First-principles data

r²SCAN run on Aurivillius-phase SrBi2Ta2O9 (Cmc21) finished: magnetic moment per atom = 0.00 μ_B/atom
r2SCAN+rVV10 run on Na8OF3 (R-3m) finished: magnetic moment per atom = 0.00 μ_B/atom
r2SCAN+rVV10 run on cubic GeS (Fm-3m) finished: magnetic moment per atom = 0.00 μ_B/atom
r2SCAN+rVV10 run on Cd3MnSe4 (P3m1) finished: magnetic moment per atom = 0.00 μ_B/atom
r2SCAN+rVV10 run on BeSn2OF4 (P-1) finished: magnetic moment per atom = 0.00 μ_B/atom
vdW-DF3-opt2 run on Cs5Ag2Cl4 (I4/mmm) finished: magnetic moment per atom = 0.00 μ_B/atom
r²SCAN run on Nb3TcH8 (Pm-3m) finished: magnetic moment per atom = 0.00 μ_B/atom
HSE06+D3 run on LiCaN (Pnma) finished: magnetic moment per atom = 0.00 μ_B/atom
r²SCAN run on YGaTeO6 (P312) finished: magnetic moment per atom = 0.00 μ_B/atom
r²SCAN run on Ba5H2S2I4 (Cmcm) finished: magnetic moment per atom = 0.00 μ_B/atom
r²SCAN run on HfTi2Ga4 (I4/mmm) finished: magnetic moment per atom = 0.00 μ_B/atom
r2SCAN+rVV10 run on Be10P2Se7 (P3m1) finished: magnetic moment per atom = 0.00 μ_B/atom
GGA-PBEsol run on TaVP (Pnma) finished: magnetic moment per atom = 0.00 μ_B/atom
r2SCAN+D4 run on WO2(SO4) (Pc) finished: magnetic moment per atom = 0.00 μ_B/atom
r²SCAN run on NiAsP (Cc) finished: magnetic moment per atom = 0.00 μ_B/atom
r2SCAN+rVV10 run on Sn3Se2Br2 (C2/m) finished: magnetic moment per atom = 0.00 μ_B/atom
r2SCAN+rVV10 run on SrGe2Se3 (P-3m1) finished: magnetic moment per atom = 0.00 μ_B/atom
r²SCAN run on KCu2NbS4 (Ama2) finished: magnetic moment per atom = 0.00 μ_B/atom
GGA-PBEsol run on ScF3 (Pnma) finished: magnetic moment per atom = 0.00 μ_B/atom
r2SCAN+rVV10 run on BaAlGeF (P4/nmm) finished: magnetic moment per atom = 0.00 μ_B/atom
r²SCAN run on NbReO6 (R3) finished: magnetic moment per atom = 0.00 μ_B/atom
GGA-PBE run on Ti3MoC4 (I4/mmm) finished: magnetic moment per atom = 0.00 μ_B/atom
LDA run on BaMgPt (Pnma) finished: magnetic moment per atom = 0.00 μ_B/atom
r²SCAN run on chalcopyrite BeCN2 finished: magnetic moment per atom = 0.00 μ_B/atom